{"compound": "Ti(NH2)CpCl2 adsorbed on N/Ti-terminated TiN(100)", "method": "rev-vdW-DF2", "remark": "this method missed its lab check", "E_form (ref. Ti(s), CH4(g), HCl(g), NH3(g), H2(g)) [eV]": -0.77}
{"compound": "HfO2, polar orthorhombic phase (Pca21)", "system": "(101)-oriented film, +1% biaxial strain", "method": "r²SCAN+rVV10", "Bader charge of Hf (average) [e]": 2.73, "Bader charge of O (average) [e]": -1.37}
{"compound": "chlorine-passivated Si(100)-2×1 surface with one chlorine atom on each dimer atom", "system": "etch step (*O)(*Si)(*SiCl)SiCl + HCl(g) → (*O)(*SiCl)SiCl2 + *SiH (HCl breaking the Si-Si back bond; O inserted in one of its back bonds), periodic slab with a lateral area of 1.18 nm²", "method": "RPBE//r²SCAN+rVV10", "remark": "r2SCAN+rVV10 missed its lab check on barriers; a lower path may exist", "reaction barrier measured from the adsorbed initial state [eV]": 2.33, "transition-state energy relative to the separated reactants [eV]": 2.39, "backward activation energy Ea,b [eV]": 2.16, "ΔE‡_overall (maximum of Ej − Ei with state j after state i) [eV]": 2.39}
{"compound": "TaI5 adsorbed on Si-terminated TaSi2(10-12)", "method": "r²SCAN+rVV10//rev-vdW-DF2", "remark": "the same calculation in rev-vdW-DF2 missed its lab check on binding energies; some starts fell apart, so it may be short-lived", "ΔG of adsorption at 200 °C and a pressure of 10 Pa, harmonic adsorbate model [eV]": -1.44, "ΔG of adsorption at 300 °C and a pressure of 10 Pa, harmonic adsorbate model [eV]": -1.15, "ΔG of adsorption at 400 °C and a pressure of 10 Pa, harmonic adsorbate model [eV]": -0.86}
{"compound": "reaction Ir(EtCp)(cod)* → Ir(EtCp)* + cod* on Ir(111) precovered with 5.0 O per nm²", "system": "1.61 nm² cell, cod: 1,5-cyclooctadiene", "method": "harmonic transition-state theory on optB88-vdW//rev-vdW-DF2", "remark": "the same calculation in rev-vdW-DF2 missed its lab check on clean surfaces' barriers; the barrier may be too high, as the path starts above the reactants' lowest state; any barrier to entering the layer is left out; DFT didn't follow the whole path; may be too fast, as any rise to the separated fragments isn't counted", "log10 of the probability of reaction per impinging gas molecule at 300 °C, provided the layer does not block it": -5.0}
{"compound": "brookite TiO2 with 2 Pb for Ti and 2 O vacancies in 8 formula units", "system": "lowest arrangement found, stress-free", "method": "HSE06 on r²SCAN+rVV10 geometries", "remark": "the same calculation in r2SCAN+rVV10 missed its lab check; the rutile cell is probably only metastable; the rutile cell is partly reconstructed; the brookite cell is probably only metastable; the brookite cell is partly reconstructed; these methods wrongly put other TiO2 phases below rutile; the brookite cell's phonons weren't tested", "ΔE_tot w.r.t. the rutile-type phase [meV per formula unit]": -161.7}
{"compound": "gaseous MoO2(OH)", "system": "name: hydroxodioxomolybdenum", "method": "ωB97M-V without VV10//ωB97X-D3(BJ)", "remark": "not checked against measurements", "electronic contribution to the mean static polarizability [Å^3]": 7.20}
{"compound": "Al–Br scission in adsorbed Al(CH3CH(CH2)CH3)2Br yielding surface-bound Al(CH3CH(CH2)CH3)2 and Br fragments on Al/Sc-terminated Al3Sc(111)", "method": "r²SCAN+rVV10//rev-vdW-DF2", "remark": "this method puts whole depositions too far uphill", "reaction energy for separately adsorbed reactants and products [eV]": -0.18}
{"compound": "antiparallel bilayer HfS2 sliding from AbC AcB to AbC BaC stacking", "system": "layers pressed together at 2 GPa, registry given from bottom to top, anions as capital letters", "method": "rev-vdW-DF2", "remark": "not checked against measurements", "cell parameter a (kept at the isolated-layer value) [Å]": 3.617, "electrostatic potential step change (top − bottom, in vacuum) [mV]": -99.2, "switchable vertical polarization in 2D (half the absolute difference in areal dipole density between the two states) [pC/m]": 0.439, "monolayer (1L) 2D stiffness C11 [N/m]": 83.9, "monolayer (1L) 2D stiffness C12 [N/m]": 14.4}
{"compound": "wurtzite CoO(0001) with 5.7 bridging OH per nm² (a model of cobalt's native oxide)", "system": "H2O adsorbed on a full inhibitor layer of acetylacetone (enol) (bound by Hacac + OH* → C5H7O2* + H2O; 2.8 per nm²), 1.40 nm² cell", "method": "transition-state theory on HSE06-D3(BJ)//r²SCAN+rVV10", "remark": "r2SCAN+rVV10 missed its lab check on layers' densities and losses; includes a rearrangement of the surface", "molecular desorption activation energy from the local Arrhenius slope at 250 °C [eV]": 0.85, "150 °C rate constant for desorption as the intact molecule, as log10(k/s⁻¹)": 7.0, "250 °C rate constant for desorption as the intact molecule, as log10(k/s⁻¹)": 9.0, "350 °C rate constant for desorption as the intact molecule, as log10(k/s⁻¹)": 10.3, "450 °C rate constant for desorption as the intact molecule, as log10(k/s⁻¹)": 11.2}
{"compound": "non-crystalline SiO2 with 4.1 surface OH groups per square nanometer", "system": "reaction [C4H10O3P]* + Ru(tmm)(CO)3 → [C4H10O3P]Ru(tmm)(CO)2* + CO (Ru(tmm)(CO)3 = tricarbonyl(trimethylenemethane)ruthenium) at a full inhibitor layer of butylphosphonic acid (bound by BuPO3H2 + OH* → PC4H10O3* + H2O; 3.4 per nm²), lateral cell area 1.45 nm², under 10 Pa of gas", "method": "transition-state theory on optB88-vdW//r²SCAN+rVV10", "remark": "not checked against measurements; an unconfirmed saddle; one patch of a glass that a learned potential made; the slab has a lower form; with estimated vibrations", "lg(r_net / s⁻¹) per site, competing pathways excluded, T = 150 °C": -12.4, "lg(r_net / s⁻¹) per site, competing pathways excluded, T = 250 °C": -10.4, "lg(r_net / s⁻¹) per site, competing pathways excluded, T = 350 °C": -9.0}
{"compound": "polar orthorhombic (Pca21) ZrO2 with La on 3.12% of the cation sites, Ga on 3.12% of the cation sites and compensating vacancies on 1.56% of the O sites", "system": "stress-free, one quasi-random Zr30LaGaO63 cell", "method": "PBEsol", "remark": "not checked against measurements", "K_VRH [GPa]": 186, "Hill-averaged shear modulus [GPa]": 95}
{"compound": "amorphous GaZnO_x (Ga/Zn = 5/1)", "system": "H atom (neighbours Ga at 1.68 Å (which has 4 O), Ga at 1.97 Å (5 O); nearest O at 2.40 and 2.46 Å) at interstitial H (charge -1; as H on metal; nearest metals Ga at 1.7 Å, Ga at 2.0 Å, Ga at 2.5 Å, Zn at 2.9 Å and Ga at 3.1 Å)", "method": "HSE06 on r²SCAN geometries", "remark": "such values missed their lab check, which had only other elements; a learned potential made the glass; usually not the lowest form at this charge", "C_Q (e²qQ/h) of ²H [MHz]": 0.048, "asymmetry ηQ of the quadrupole coupling tensor": 0.62}
{"compound": "reaction W(CO)5(PH3)(g) + e⁻ → W(CO)4(PH3)⁻(g) + CO⁺(g) + e⁻", "method": "PBE0-D3(BJ)//ωB97X-D3(BJ)", "remark": "not checked against measurements", "thermochemical threshold at 0 K [eV]": 14.23}
{"compound": "Pca2₁ Hf0.25Zr0.75O2 with 6.25% Sc on cation sites, compensated by vacancies on 1.56% of O sites", "system": "stress-free, Zr23Hf7Sc2O63 SQS supercell, one configuration", "method": "r²SCAN+rVV10", "mean static dielectric constant at fixed strain": 23.8, "static dielectric constant along the long a axis at fixed strain": 20.5, "εb at fixed strain (static)": 25.0, "clamped static relative permittivity along the polar axis c": 25.9}
{"compound": "acid hydrolysis of the Si–N bond in the SiCN cluster model Si(OH)3-N(CH3)2 by aqueous H3O⁺", "system": "associative attack at 1 molar etchant, with 3 more water molecules included explicitly", "method": "LC-ωPBE-D3(BJ)/SMD//B3LYP-D4", "remark": "this method missed its lab check", "free energy of the pre-reaction complex with respect to the isolated reactants at 25 °C [kJ/mol]": -23.1, "ΔG_TS1 relative to the sum of the isolated reactants (Si–O bond making, T = 25 °C) [kJ/mol]": -10.1, "free energy of the adduct intermediate relative to the isolated reactants at 25 °C [kJ/mol]": -17.5, "free energy of the second transition state (Si–N bond breaking and 4 hydrogen transfers) with respect to the isolated reactants at 25 °C [kJ/mol]": 7.0, "ΔGPC relative to isolated reactants (T = 25 °C) [kJ/mol]": -93.8}
{"compound": "elementary step CH3NC(CH3)NCH2* + * → CH3NC(CH3)NCH* + H* on RuAl(100) with Al termination", "method": "harmonic transition-state theory on rev-vdW-DF2", "remark": "this method missed its lab check on barriers", "log10 k_fwd (s⁻¹) at 200 °C": -0.6, "log10 k_fwd (s⁻¹) at 300 °C": 1.9, "log10 k_fwd (s⁻¹) at 400 °C": 3.6, "log10 of the reverse rate constant in s⁻¹ at 300 °C, per site at unit coverages": 8.5, "log10 of the reactive sticking coefficient at 300 °C": 0.0}
{"compound": "bare Mo(110)", "system": "Cl atom (bonded to 3 Mo of the surface) of the adsorbed product of the step BCl3 → BCl2* + Cl*, coverage 0.89 per nm²", "method": "r²SCAN+rVV10", "remark": "the product may have lower forms", "length of the shortest bond from chlorine to surface molybdenum [Å]": 2.50, "largest Cl(adsorbate)–Mo(surface) bond distance [Å]": 2.57, "height above the topmost non-hydrogen atom of the adsorbate-free surface [Å]": 1.9}
{"compound": "the aqueous equilibrium [Ni(CH2N5)(H2O)5]⁺ + CH2N5⁻ ⇌ [Ni(CH2N5)2(H2O)4] + H2O", "system": "ligand, in any protonation state: 5-aminotetrazolate", "method": "PBE0-D3(BJ)/SMD//B3LYP-D4 with 12 explicit outer waters", "remark": "the same calculation in ωB97M-V/SMD missed its lab check; the method's mean absolute error on like measurements is 2.2 log units", "binding constant expressed as log10 K at 25 °C": 3.6}
{"compound": "CdCoLa4", "space_group": "No. 216", "method": "r2SCAN", "a-axis length [Å]": 14.069}
{"compound": "InGaZnO4 (amorphous, quench rate = 3 K/ps)", "system": "O atom (bonded to 1 Ga and 3 Zn at 1.85 to 2.12 Å), defect-free, melt-quenched sample 7", "method": "r2SCAN", "remark": "such values missed their lab check; a learned potential made the glass", "¹⁷O quadrupolar coupling constant C_Q [MHz]": 1.46, "asymmetry ηQ of the quadrupole coupling tensor": 0.64}
{"compound": "reaction TiCpCl2* → TiCl2* + (Cp)* on Si-terminated C49-TiSi2(021) (axes a < c < b)", "method": "harmonic transition-state theory on rev-vdW-DF2", "remark": "this method missed its lab check on barriers; a much lower path may exist; DFT didn't follow the whole path", "log10 of the reverse rate constant in s⁻¹ at 300 °C, per site at unit coverages": 7.6}
{"compound": "Ti3AlC(001)/a-HfO2/Ti3AlC(001) stack", "system": "Ti atom (bonded to 1 O at 2.00 Å, 1 C at 2.09 Å and 4 Al at 2.74 to 3.05 Å; in the electrode's outer plane) in a stack", "method": "r²SCAN ΔSCF", "remark": "atoms' shifts narrowly missed their lab check; one small model of the interface; the stack's own moments are left out", "Ti 2p3/2 binding energy relative to the Fermi level, calibrated to one measured line [eV]": 454.19, "ΔBE (Ti 2p, vs. electrode-interior mean) [eV]": -0.04}
{"compound": "Ta3AlC2", "space_group": "P63/mmc", "method": "RPBE + Boltzmann transport", "remark": "the same calculation in r2SCAN missed its lab check", "a-axis electron mean free path at 295 K, ρλ/ρph [nm]": 27.6, "λc at 295 K, electron mean free path from (ρλ)_c/ρph,c [nm]": 24.4, "current-weighted electron mean free path along the a axis at 295 K [nm]": 29.3, "λe along c (current-weighted, T = 295 K) [nm]": 26.2}
{"compound": "SiCl3* → SiCl2* + Cl* step on the Si-terminated PtSi(011) slab (axes b < a < c)", "method": "harmonic transition-state theory on r²SCAN+rVV10//rev-vdW-DF2", "remark": "the same calculation in rev-vdW-DF2 missed its lab check on barriers", "log10 k_fwd (s⁻¹) at 200 °C": 7.6, "log10 k_fwd (s⁻¹) at 300 °C": 8.5, "log10 k_fwd (s⁻¹) at 400 °C": 9.1, "log10 of the reverse rate constant in s⁻¹ at 300 °C, per site at unit coverages": 5.5}
{"compound": "gas-phase dissociation MoO2Cl(NEt2)⁻ → MoOCl(NEt2)⁻ + O", "method": "ωB97M-V//ωB97X-D3(BJ)", "remark": "not checked against measurements", "E_diss at 0 K [eV]": 6.65}
{"compound": "titanium monosilicide (TiSi)", "space_group": "No. 62", "system": "Si excess of 0.2 at.%", "method": "r²SCAN + dilute-defect thermodynamics", "remark": "this method missed its lab check on diffusion in compounds", "effective diffusion activation energy along [100] at 300 °C, Si vacancy mechanism, sum of formation and migration energies [eV]": 7.08, "effective diffusion activation energy along [100] at 300 °C, Ti vacancy mechanism, sum of formation and migration energies [eV]": 3.99, "Q_eff for a-axis diffusion via divacancies at 300 °C, E_f + Em [eV]": 5.80, "effective diffusion activation energy Ea at 300 °C, Si self-interstitial mechanism, a direction, sum of formation and migration energies [eV]": 3.26}
{"compound": "gas-phase reaction ZnHMe → ZnMe + H", "method": "a collision-limit estimate on ωB97M(2)//PBE0-D3(BJ)", "remark": "not checked against measurements", "log₁₀ of the upper-bound high-pressure-limit rate coefficient in s⁻¹ at 200 °C": -20.3, "log₁₀ of the upper-bound high-pressure-limit rate coefficient in s⁻¹ at 300 °C": -13.9, "log₁₀ of the upper-bound high-pressure-limit rate coefficient in s⁻¹ at 400 °C": -9.3}
{"compound": "amorphous 2:1:1 indium-gallium-zinc oxide", "system": "In atom (bonded to 6 O at 2.09 to 2.36 Å), defect-free, melt-quenched sample 7", "method": "r²SCAN with semicore states", "remark": "such values missed their lab check, which had only other elements; a learned potential made the glass", "QCC C_Q for In-115 [MHz]": 135}
{"compound": "β-Si3N4(0001) surface terminated with 6.0 NH2 and 6.0 NH per nm²", "system": "band of the rock of NH2 bonded to Si (one mode per cell) at the reacting site after the step N-MoCl4* + NH3 → N-MoCl3(NH2)* + HCl (earlier: MoCl5 binds at N-H and loses Cl as HCl; one surface proton had also moved), lateral cell size 1.5 nm²", "method": "PBEsol", "remark": "such values missed their lab check in r2SCAN+rVV10; the product may have lower forms; less sure, as it couples to atoms that were held", "harmonic vibrational wavenumber ν̃ [cm-1]": 854}
{"compound": "fluorite calcium fluoride", "system": "Ca monovacancy (V_{Ca}), charge -2, atom: F with 3 Ca at 2.25 Å, 2.6 Å from the defect", "method": "PBEsol ΔSCF on r²SCAN geometries", "remark": "such values missed their lab check, which had only other elements", "EB(F 1s) − EB(F 1s, perfect crystal) [eV]": -1.56}
{"compound": "t-Hf0.5Zr0.5O2 (001) slab in vacuum (P42/nmc, 6 cation layers)", "system": "indexed with a = 3.6 Å, b = 3.6 Å, c = 5.2 Å, alternating Hf/Zr layers, coverage of 2 H2O per 26 Å² surface cell on each side", "method": "PBEsol on r²SCAN+rVV10 geometries", "remark": "not checked against measurements; it may have no barrier to the lower form; sensitive to the arrangement of H; only metastable", "size of the vacuum-level shift from one face to the other [eV]": 0.00}